DFT results

| Formula | Case | Functional | Remark | log₁₀ of the rate coefficient in cm³ molecule⁻¹ s⁻¹ at 100 °C in the high-pressure limit | log₁₀ of the rate coefficient in cm³ molecule⁻¹ s⁻¹ at 200 °C in the high-pressure limit | log₁₀ of the rate coefficient in cm³ molecule⁻¹ s⁻¹ at 300 °C in the high-pressure limit | log₁₀ of the rate coefficient in cm³ molecule⁻¹ s⁻¹ at 400 °C in the high-pressure limit |
|---|---|---|---|---|---|---|---|
| the gas-phase ligand exchange WOF4 + Zn(C2H5)2 → WO(C2H5)F3 + Zn(C2H5)F | - | transition-state theory with Eckart tunneling on r2SCAN-D4//ωB97X-D3(BJ) (ωB97X-V for some structures) | not checked against measurements | -17.6 | -17.2 | -16.9 | -16.6 |
| gas-phase reaction Hf(CH3O)3Cp + HOSiH2OSiH2OH → Hf(OSiH2OSiH2OH)(CH3O)2Cp + CH3OH | second reactant: a molecular model of a pair of neighbouring silanols; surface modeled: silica | transition-state theory with Eckart tunneling on PW6B95-D3(BJ)//ωB97X-D3(BJ) | not checked against measurements; a proton relay through the neighboring OH wasn't searched, and can be far lower; overstated, as the saddle lies below the reactants | -11.8 | -13.1 | -14.0 | -14.5 |
| gas-phase reaction Ru(C2H5)Cp(CO)2 + Si(OH)(OSiH3)3 → RuCp(OH)(CO)2 + Si(OSiH3)3(CH2CH3) | second reactant: a molecular model of a lone silanol; surface modeled: silica | transition-state theory with Eckart tunneling on ωB97M-V//ωB97X-D3(BJ) | not checked against measurements | -49.3 | -42.7 | -38.4 | -35.3 |
| WCl5 + SiH2Cl2 → W(SiHCl2)Cl4 + HCl (silylation, gas phase) | - | transition-state theory with Eckart tunneling on PBE0-D3(BJ)//ωB97X-D3(BJ) | not checked against measurements; strong spin-orbit coupling is left out | -29.6 | -26.4 | -24.3 | -22.8 |